Calculated properties

Task: estimate the SevenNet-l3i5+D3(BJ) (machine-learned potential) result for C14H18Cu2Cl4N2 (C2/m, No. 12) (remark: doubtful: it relaxed to a cell whose proportions differ from the given one's by over 8%).
Answer: wavenumber of the lowest-lying optical phonon at the Brillouin zone centre (negative if imaginary) -309.8 1/cm

Q: What does DFT-PBEsol give for Ge5SeSnTe5 (Cm, No. 8) (-1.5% uniaxial deformation along [001]) (remark: doubtful: the gap is so narrow that the bands may be inverted)?
A: The harmonic average of the effective mass of holes over crystal directions is 0.126 m₀.